We ran PET-MAD-S 1.6 (machine-learned potential) on RuPd3Si2Ge2 (Pm) and found that its energy of formation is -0.44 eV per atom.
We ran GGA-PBEsol on a Ni5Sn(100) slab (Cmmm) (7.3 Å film) and found that its density of states within about 0.2 eV of the Fermi level is 1.478 states/eV per atom, its spin polarisation near the Fermi level is -33.97 % and its largest spin moment on one atom is 0.247 μB.
When a CsZnBr3(110) slab (C2/m) (7.7 Å film) is calculated with WC, the ionization potential is 6.42 eV.
We ran GGA-PBEsol on MgZn7SeTe7 (Pmm2) (remark: doubtful) and found that its mean electronic relative permittivity is 8.413 and its long-wavelength refractive index (mean over directions) is 2.901.
When PtTe (R-3m) is calculated with HISS, the density of states within about 0.4 eV of the Fermi level is 0.358 states/eV per atom.
When an Ag-on-Ge substitution in GeHfO3 (R3m) (1 in 7) is calculated with r²SCAN, the net spin moment of the cell is 1 μB and the largest spin moment on one atom is 0.054 μB.
We ran DD-RSH-CAM on the neutral Cd vacancy (site 2 of 2) in Mg2Cd2Zn3O7 (R3m) (42-atom cell) (remark: doubtful) and found that its theoretical widest gap near the Fermi level is 1.238 eV.
We ran MACE-MPA-0 (machine-learned potential) on an Y2ScCu3(110) slab (P4/mmm) (9.5 Å film) and found that its surface energy is 0.95 J/m².